Computed values

Q: What does transition-state theory on optB88-vdW//r²SCAN+rVV10 give for the reaction Mo(cht)(CO)3 → C10H7MoO3* + H* (by C-H scission; Mo(cht)(CO)3 = tricarbonyl(cycloheptatriene)molybdenum) at a full inhibitor layer of 3-hexyne (bound by hexyne → C6H9* + ½ H2; 3.4 per nm²) on bare (110) face of tungsten (1.48 nm² periodic slab, gas held at 10 Pa) (remark: not checked against measurements; assumes that the H is carried off; from a constrained structure, not a true saddle; the top may be a constrained point on the way into the layer; with estimated vibrations)?
A: The log10(r_net / s⁻¹) per site at 150 °C, competing reactions neglected is -31.4, the log10(r_net / s⁻¹) per site at 250 °C, competing reactions neglected is -26.3 and the log10(r_net / s⁻¹) per site at 350 °C, competing reactions neglected is -22.8.

Q: What does transition-state theory on HSE06-D3(BJ)//r²SCAN+rVV10 give for the reaction N-H* + Al(iBu)3 → N-Al(iBu)2* + isobutane (Al(iBu)3 = triisobutylaluminium) on amorphous Si₃N₄ with 4.3×10¹⁴ cm⁻² NH₂ and 4.3×10¹⁴ cm⁻² NH (2.33 nm² periodic slab, gas held at 10 Pa) (remark: r2SCAN+rVV10 missed its lab check on sticking probabilities; a lower path may exist; its edge-sharing tetrahedra may be unusually reactive; one patch of a glass that a learned potential made; the slab has a lower form)?
A: The log10(r_net / s⁻¹) per site at 150 °C, competing reactions neglected is -2.4, the log10(r_net / s⁻¹) per site at 250 °C, competing reactions neglected is 0.1, the log10(r_net / s⁻¹) per site at 350 °C, competing reactions neglected is 1.7 and the log10(r_net / s⁻¹) per site at 450 °C, competing reactions neglected is 1.5.

Task: estimate the transition-state theory on optB88-vdW//r²SCAN+rVV10 result for the reaction [C6H6N]* + HfCl4 → Cl* + [C6H6N]HfCl3 at a full inhibitor layer of aniline (bound by aniline + NH2* → C6H6N* + NH3; 3.8 per nm²) on aminated monoclinic HfO2(001), with 3.8 bridging NH2 and 3.8 bridging OH per nm² (1.06 nm² cell, gas at 10 Pa) (remark: not checked against measurements; in the adsorbed product the ligand only bridges to the surface; no saddle was found; the products lie above the transition state; the slab has a lower form; with estimated vibrations).
Answer: log10(r_net / s⁻¹) per site at 150 °C, competing reactions neglected -8.4, log10(r_net / s⁻¹) per site at 250 °C, competing reactions neglected -5.8 and log10(r_net / s⁻¹) per site at 350 °C, competing reactions neglected -4.0

Q: What does transition-state theory on ωB97M-V//r²SCAN+rVV10 give for the reaction O-H* + Ru(PhEt)(Et-chd) → O-Ru(Et-chd)(PhEt·H)* (Ru(PhEt)(Et-chd) = (1-ethyl-1,4-cyclohexadiene)(ethylbenzene)ruthenium) on OH-terminated α-cristobalite SiO₂(101) (single silanols, 4.9 OH/nm²) (1.63 nm² periodic slab, gas held at 10 Pa) (remark: r2SCAN+rVV10 missed its lab check on sticking probabilities; a lower path may exist; with estimated vibrations)?
A: The log10(k/s⁻¹) from the adsorbed state at 250 °C is -8.4.

Task: estimate the transition-state theory on rev-vdW-DF2//r²SCAN+rVV10 result for the reaction Si-H* + Ru(EtCp)2 → Si-Ru(EtCp)* + EtCpH (Ru(EtCp)2 = bis(ethylcyclopentadienyl)ruthenium) on Si0.5Ge0.5(100)-(2×1), with one H on each dimer atom (1.22 nm² cell, gas at 10 Pa) (remark: this method missed its lab check on sticking probabilities; a lower path may exist; one random arrangement of the alloy; with estimated vibrations).
Answer: log10(r_net / s⁻¹) per site at 150 °C, competing reactions neglected -20.4, log10(r_net / s⁻¹) per site at 250 °C, competing reactions neglected -15.6, log10(r_net / s⁻¹) per site at 350 °C, competing reactions neglected -12.3 and log10(r_net / s⁻¹) per site at 450 °C, competing reactions neglected -10.0

Task: estimate the transition-state theory on r²SCAN+rVV10 result for the reaction MoO2Br2 → MoOBr2* + O* at a full inhibitor layer of butanethiol (bound by BuSH → C4H9S* + ½ H2; 5.9 per nm²) on bare (110) face of molybdenum (1.54 nm² periodic slab, gas held at 10 Pa) (remark: not checked against measurements; from a constrained structure, not a true saddle; the adsorbed precursor is ionized, so this holds only at about one per cell; the inhibitors move aside, over an unknown barrier; the top may be a constrained point on the way into the layer; with estimated vibrations).
Answer: log10(r_net / s⁻¹) per site at 250 °C, competing reactions neglected -16.0, log10(r_net / s⁻¹) per site at 400 °C, competing reactions neglected -12.6 and log10(r_net / s⁻¹) per site at 550 °C, competing reactions neglected -10.4

Q: What does transition-state theory on rev-vdW-DF2//r²SCAN+rVV10 give for the reaction [C4H7O]* + HfCp2Me2 → Me* + [C4H7O]Hf(C5H5)2Me* (HfCp2Me2 = bis(cyclopentadienyl)dimethylhafnium) at a full inhibitor layer of butanal (bound by butanal → C4H7O* + ½ H2; 3.8 per nm²), less one molecule per cell, on bare (0001) face of ruthenium (1.57 nm² periodic slab, gas held at 10 Pa) (remark: not checked against measurements; from a constrained structure, not a true saddle; the product can fall back, so it assumes a further step that takes 1 s; with estimated vibrations)?
A: The log10(r_net / s⁻¹) per site at 150 °C, competing reactions neglected is 4.0, the log10(r_net / s⁻¹) per site at 250 °C, competing reactions neglected is 1.3 and the log10(r_net / s⁻¹) per site at 350 °C, competing reactions neglected is -1.3.

Task: estimate the RPBE//r²SCAN+rVV10 result for TiBr4 adsorbed on bare TiN(100) (1.16 nm² cell) (remark: not checked against measurements).
Answer: non-dissociative adsorption energy (negative if bound) -1.94 eV